Computed values

Task: estimate the rSCAN result for ZrTi3B2 (space group Cm) (remark: doubtful: it includes the strain energy of another functional's geometry).
Answer: Zr$_{2}$B–Ti$_{2}$B mixing energy (C2/m endmembers as reference) 43.24 meV per atom